Calculations on the (0 0 1) face of Ta (Im-3m) (film thickness 8.2 Å) with LDA (VWN) yield a density of states within about 0.2 eV of the Fermi energy of 0.811 states/eV per atom. With r2SCAN, we obtain for AuGaAl (P4mm) a density of states within about 0.2 eV of the Fermi energy of 0.258 states/eV per atom and a ⟨v$_{F}$⟩ of 9.703 10⁵ m/s. With r2SCAN, we obtain for the (1 1 1) face of B6 Ce1 (Pm-3m) (film thickness 4.7 Å) (remark: doubtful) a density of states within about 0.2 eV of the Fermi energy of 0.320 states/eV per atom and a spin polarisation near the Fermi level of 67.65 %. Calculations on a (001) film of O2 Ti1 (approximately 9 Å thick, with Se on the outermost O sites) with LDA yield a density of states within about 0.2 eV of the Fermi energy of 0.501 states/eV per atom, a spin polarisation near the Fermi level of 50.92 % and a highest spin moment of any atom of 0.439 μB. Calculations on the (0 0 1) face of C54-TiSi$_{2}$ (film thickness 12.8 Å) with r2SCAN yield a density of states within about 0.2 eV of the Fermi energy of 0.518 states/eV per atom. Calculations on the (11-20) face of Al1 In2 P2 Sb1 (P-3m1) (film thickness 5.7 Å) with r2SCAN (remark: doubtful) yield a density of states within about 0.2 eV of the Fermi energy of 0.355 states/eV per atom. Calculations on Co1 Ni1 Pd1 (P3m1) with PBE yield a density of states within about 0.2 eV of the Fermi energy of 1.191 states/eV per atom, a ⟨v$_{F}$⟩ of 3.081 10⁵ m/s, a spin polarisation near the Fermi level of -71.64 % and a highest spin moment of any atom of 1.814 μB. With rev-vdW-DF2, we obtain for S2 Se2 Ta1 Zr1 (Pm) a density of states within about 0.2 eV of the Fermi energy of 0.370 states/eV per atom. With PBE, we obtain for the (1 0 0) face of O2 Ru1 (P4$_{2}$/mnm) (film thickness 4.5 Å) a density of states within about 0.2 eV of the Fermi energy of 0.892 states/eV per atom. With LDA, we obtain for the (0 0 1) face of CrB-type CaSi (film thickness 3.9 Å) a density of states within about 0.2 eV of the Fermi energy of 1.257 states/eV per atom. Calculations on a sheet of TiMoSe4 (Pmma) (4 layers) with PBE+D2 yield a density of states within about 0.2 eV of the Fermi energy of 0.563 states/eV per atom. With PBEsol, we obtain for a (001) film of Ir1 O2 (approximately 10 Å thick, with Ge on the outermost Ir sites) a density of states within about 0.2 eV of the Fermi energy of 0.431 states/eV per atom.